DFT results

Crystal  Case  Functional  Remark  Result
amorphous HfO2 with a surface fluorine density of 6.7 nm⁻²  Cl atom (bonded to Mo; one of 2 alike) of intact adsorbed MoO2Cl2, surface coverage 0.84 nm⁻²  PBEsol ΔSCF on r²SCAN+rVV10 geometries  not checked against measurements; one small patch, and a learned potential made the glass; the surface is metastable, as it has a lower form; at best metastable, as a reacted form is lower; less sure, as electrons probably drifted into a level that the hole pulls down  core-level Cl 2p3/2 binding-energy shift (relative to Cl bonded to Mo in gaseous MoO2Cl2) -0.68 eV
cation–anion codoped Pca2₁ Hf0.5Zr0.5O2 (Y on 12.5% of cation sites, F on 6.25% of anion sites)  zero stress, single Hf14Zr14Y4O60F4 SQS, homogeneous polarization switching via Pbcm, O ions crossing the cation planes  DFT (LDA)  not checked against measurements  switching barrier 144.9 meV per formula unit; energy of the reversed state relative to the start, with the dopants left in place 6.6 meV per formula unit; spontaneous polarization (half the charge switched along c) 64.1 μC/cm²